[rev-vdW-DF2] Hf(HBr)(NH2)Br adsorbed on the Hf/N-terminated HfN(100) surface (remark: the program warned about an electronic state): r(Hf–N) within the adsorbate = 2.17 angstrom, r(N–H) within the adsorbate = 1.03 angstrom